Computed values

At the PBEsol on HSE06 geometries level, F on O's site next to La on Hf's site in HfO2 [Pca21] (charge +1, spin 1/2, on the O site with 3 Hf at a mean 2.10 Å, about C1 symmetry, nucleus: Hf with 7 O at 2.02 to 2.26 Å, 2.1 Å from the atom with the most spin) (remark: a lower, rearranged state exists; the electron may be partly the host's own; the isotropic part lacks core polarization) shows an isotropic ¹⁷⁷Hf hyperfine coupling a of -17.2 MHz and an axial ¹⁷⁷Hf hyperfine coupling b (A∥ = a + 2b) of -0.70 MHz.